HSE06 predicts that a Si vacancy with added H near the interface of SiO2 on 4H-SiC(11-20) (2.3 Å into the 4H-SiC from interface 1) (remark: one site in one model) has a net spin magnetic moment in charge state -3 of 0.00 Bohr magnetons, a minimum bond length at the H atom (H–C bond), charge state -3 of 1.104 Å and an IAO partial charge on H (charge state -3) of 0.24 e.